First-principles data

monoclinic HfO2 (P21/c), Lu on Hf's site next to interstitial F by HSE06 (remark: Lu_Hf–F_i(+1) can rearrange into a lower defect; the host may rearrange around Lu_Hf–F_i(+1); a lower state of Lu_Hf–F_i(+1) may be missing; Lu_Hf–F_i can rearrange into a lower defect; F_i(+1) can rearrange into a lower defect; F_i can rearrange into a lower defect) → E_b ((Lu_Hf–F_i)• from Lu_Hf× + F_i•, positive = bound) 0.86 eV
monoclinic ZrO2, C-vacancy pair (C_O–v_O) by HSE06 (remark: C_O–v_O(+6) may not be converged; the host may rearrange around C_O(+4)) → E_b ((C_O–v_O)•••••• from C_O•••• + v_O••, positive = bound) -0.10 eV